First-principles data

compound  case  method  TS bond length of the new Sb-P bond [Å]  TS bond length of the new C-In bond [Å]  TS bond length of the scissile Sb-C bond [Å]
clean InP(110)  reaction Sb(CH3)3(g) → Sb(CH3)2* + CH3* (dissociative adsorption; Sb(CH3)2 goes to the P atom and CH3 to the In atom) at two bonded surface atoms (bare In and bare P), 1.47 nm² cell  r²SCAN+rVV10  2.96  2.31  2.87